Calculated properties

Within HSE06, a-S39.4Se33.6As27 (remark: a learned potential made the glass) is found to have a theoretical energy gap excluding band tails of 2.409 eV.